{"formula": "hydroxylated monoclinic ZrO2(-111) facet bearing 4.5 bridging OH groups per square nanometer", "case": "reaction C3H9OSi* + H* → C3H10OSi at a full inhibitor layer of (dimethylamino)trimethylsilane (bound by SiMe3(NMe2) + H* → SiC3H9* + C2H7N; 3.0 per nm²), 1.33 nm² supercell", "xc": "transition-state theory on rev-vdW-DF2//r²SCAN+rVV10", "remark": "r2SCAN+rVV10 missed its lab check on layers' densities and losses", "Arrhenius activation energy for the forward reaction (250 °C) [eV]": 0.38, "log10[k₊ (s⁻¹)] for the forward reaction at 250 °C": 8.5, "−k_B d ln k_des/d(1/T) of the gaseous product at 250 °C [eV]": 1.18, "log10 k in s⁻¹ for the product desorption step at 250 °C": 7.8}